DFT results

We ran the study of a defect (r2SCAN, against HSE06's band edges) on Ga_Ge in tetragonal CdMgGe2P4 (space group I-4) and found that its dopant defect formation energy with E_F at the centre of the gap is 0.33 eV.
When Li_Mg in B1 magnesium selenide is calculated with the study of a defect (r2SCAN, against HSE06's band edges, with one trapped carrier's self-interaction removed), the dopant defect formation energy with E_F at the centre of the gap is -0.24 eV.